1. Pt [Fm3̄m], free-standing 1.26 nm diameter [110] nanowire, 23 atoms per repeat, 300 K, current along the wire: r2SCAN on rescaled PBEsol geometries (remark: not checked against measurements) ballistic Landauer conductance at μ − EF = -0.2 eV 20.3 G₀, ballistic Landauer conductance at μ − EF = -0.1 eV 22.7 G₀, ballistic Landauer conductance at μ − EF = +0.1 eV 19.9 G₀, ballistic Landauer conductance at μ − EF = +0.2 eV 20.9 G₀
2. Ru [P6₃/mmc], free-standing 0.44 nm diameter [2-1-10] nanowire, 3 atoms per repeat, 300 K, current along the wire: r2SCAN meta-GGA (remark: not checked against measurements; magnetic here, unlike the bulk, perhaps spuriously) ballistic conductance Gb 3.35 G₀, specific ballistic conductance Gb/A 1.73 ×10¹⁵ S/m², Sharvin conductance per unit area relative to the bulk value 1.18, electrical conductivity normalized to the bulk value for the same constant relaxation time 1.08, majority-spin fraction of the ballistic conductance 50 %